With DD-PBE0 on HSE06 geometries, we obtain for Al-site Tc in wurtzite aluminum nitride [P6₃mc] (charge +1, spin 1/2, about Cs symmetry, nucleus: Al with 4 N at 1.89 to 1.91 Å, 3.22 Å from the atom with the most spin) (remark: the isotropic part lacks core polarization) an isotropic ²⁷Al hyperfine coupling a of 11.2 MHz and an axial ²⁷Al hyperfine coupling b (A∥ = a + 2b) of 1.71 MHz. With PBEsol on HSE06 geometries, we obtain for a complex of Al-site Mg and Al-site Mg in θ-alumina (charge +1, spin 3/2, on the Al site with 4 O at a mean 1.77 Å and the Al site with 6 O at a mean 1.93 Å, about C1 symmetry, nucleus: Al with 6 O at 1.88 to 1.93 Å, 1.88 Å from the atom with the most spin) (remark: the isotropic part lacks core polarization) an isotropic ²⁷Al hyperfine coupling a of -5.83 MHz and an axial ²⁷Al hyperfine coupling b (A∥ = a + 2b) of 0.30 MHz.